ScZn2Ge (P4/mmm, tetragonal) was studied in r2SCAN meta-GGA, where its states at the Fermi level equals 0.26 per eV per atom.
K2BeSe2 (Ibam, orthorhombic) was studied in r2SCAN+rVV10, where its nearest neighbours (Be–Se) equals 2.29 Å and its nearest neighbours (K–Se) equals 3.26 Å.
Sr2AuZnN (P21/m, monoclinic) was studied in r2SCAN meta-GGA, where its permittivity at 633 nm (ε1) equals 3.2 and its permittivity at 633 nm (ε2) equals 4.3.
PdTeSe3 (P-1, triclinic) was studied in r2SCAN meta-GGA, where its r2SCAN gap without the coupling equals 0.17 eV.
ScZr3C2S2 (P3m1, trigonal) was studied in r2SCAN meta-GGA, where its electrons per atom (filled shells, Sc 3d) equals 1.8, its band centre from the Fermi level (filled shells, Sc 3d) equals -2.91 eV, its electrons per atom (filled shells, Zr 4d) equals 2.9, its band centre from the Fermi level (filled shells, Zr 4d) equals -3.51 eV, its electrons per atom (filled shells, C 2p) equals 3.4 and its band centre from the Fermi level (filled shells, C 2p) equals -3.06 eV.
Cu2(PO4)F (C2/c) was studied in r2SCAN meta-GGA, where its elastic constant (C46) equals -5.2 GPa.
MgAg2Zn (I-4m2) was studied in r2SCAN meta-GGA, where its bulk modulus equals 86 GPa.
MgCu6Ge2 (P4/mmm, tetragonal) was studied in r2SCAN meta-GGA, where its width of hyperbolic range equals 0.00 eV and its mean interband ε2 from 800 to 2500 nm equals 31.
GaAlSb2 (P-4m2, tetragonal) was studied in r2SCAN+rVV10, where its mean Bader charge (Ga) equals 0.39 e, its mean Bader charge (Al) equals 1.81 e and its mean Bader charge (Sb) equals -1.10 e.
indium sulfide (Fddd, orthorhombic) was studied in r2SCAN meta-GGA, where its formation energy equals -0.7 eV/atom. In experiments on In2S3 (I41/amd), the formation enthalpy is -85 kcal/mol (298 K).
Within r2SCAN meta-GGA, BaPt4In6 (I-42m, tetragonal) is found to have a bulk modulus of 98 GPa.
Within r2SCAN+rVV10, BaSr3Pt (Pmn21, orthorhombic) is found to have a states at Fermi level with spin-orbit coupling of 0.59 per eV per atom.